DFT-r2SCAN gives collinsite (Ca2Mg(PO4)2·2H2O) a strongest infrared line of 3205 cm-1, a strongest infrared line's intensity of 4975 km/mol, a total infrared intensity of 19739 km/mol and a highest polar longitudinal frequency of 3288 cm-1.

DFT-r2SCAN predicts that Mg6GeO8 in Fm-3m has a strongest infrared line of 418 cm-1, a strongest infrared line's intensity of 5635 km/mol, a total infrared intensity of 8711 km/mol and a highest polar longitudinal frequency of 721 cm-1.

r²SCAN and HSE06 predicts that ZrCu2F8 in I222 has a strongest infrared line of 457 cm-1, a strongest infrared line's intensity of 946 km/mol, a total infrared intensity of 3430 km/mol and a highest polar longitudinal frequency of 620 cm-1.

r²SCAN+rVV10 and HSE06 gives NiCs2P2S6 in P2_1/c a strongest infrared line of 612 cm-1, a strongest infrared line's intensity of 1196 km/mol, a total infrared intensity of 2650 km/mol and a highest polar longitudinal frequency of 653 cm-1.

DFT-r2SCAN predicts that Bi6HfO8(PO4)2 in C2 has a strongest infrared line of 1118 cm-1, a strongest infrared line's intensity of 2846 km/mol, a total infrared intensity of 25773 km/mol and a highest polar longitudinal frequency of 1166 cm-1.

DFT-r2SCAN gives TiBi2O5 in Pnma a strongest infrared line of 172 cm-1, a strongest infrared line's intensity of 1630 km/mol, a total infrared intensity of 10044 km/mol and a highest polar longitudinal frequency of 844 cm-1.

r²SCAN+rVV10 and r²SCAN predicts that SnNaN in P6_3mc has a strongest infrared line of 415 cm-1, a strongest infrared line's intensity of 1762 km/mol, a total infrared intensity of 2120 km/mol and a highest polar longitudinal frequency of 540 cm-1.

DFT-r2SCAN predicts that DyTaO4 in C2/c has a strongest infrared line of 550 cm-1, a strongest infrared line's intensity of 1278 km/mol, a total infrared intensity of 5820 km/mol and a highest polar longitudinal frequency of 834 cm-1.

r²SCAN+U and HSE06 gives vanadium dioxide (VO2) in Pnma a strongest infrared line of 541 cm-1, a strongest infrared line's intensity of 1053 km/mol, a total infrared intensity of 3117 km/mol and a highest polar longitudinal frequency of 966 cm-1.

DFT-r2SCAN predicts that strontium nitride fluoride (Sr2NF) in Fd-3m has a strongest infrared line of 286 cm-1, a strongest infrared line's intensity of 1540 km/mol, a total infrared intensity of 2677 km/mol and a highest polar longitudinal frequency of 479 cm-1.

DFT-r2SCAN gives BeZn3S4 in R3m a strongest infrared line of 392 cm-1, a strongest infrared line's intensity of 1105 km/mol, a total infrared intensity of 2980 km/mol and a highest polar longitudinal frequency of 621 cm-1.

DFT-r2SCAN predicts that SiO2 in P6322 has a strongest infrared line of 1097 cm-1, a strongest infrared line's intensity of 1209 km/mol, a total infrared intensity of 2548 km/mol and a highest polar longitudinal frequency of 1290 cm-1.

DFT-r2SCAN predicts that CaBa2O3 in P-3m1 has a strongest infrared line of 145 cm-1, a strongest infrared line's intensity of 2817 km/mol, a total infrared intensity of 4493 km/mol and a highest polar longitudinal frequency of 464 cm-1.

r²SCAN+rVV10 and r²SCAN predicts that AgC3O2N4H3 in P-1 has a strongest infrared line of 1603 cm-1, a strongest infrared line's intensity of 888 km/mol, a total infrared intensity of 2402 km/mol and a highest polar longitudinal frequency of 3220 cm-1.

DFT-r2SCAN predicts that CsCaCO3F in P-62m has a strongest infrared line of 1434 cm-1, a strongest infrared line's intensity of 2507 km/mol, a total infrared intensity of 3988 km/mol and a highest polar longitudinal frequency of 1531 cm-1.

r²SCAN+rVV10 and r²SCAN gives CaB2N2H10 in C2 a strongest infrared line of 2374 cm-1, a strongest infrared line's intensity of 890 km/mol, a total infrared intensity of 5847 km/mol and a highest polar longitudinal frequency of 3528 cm-1.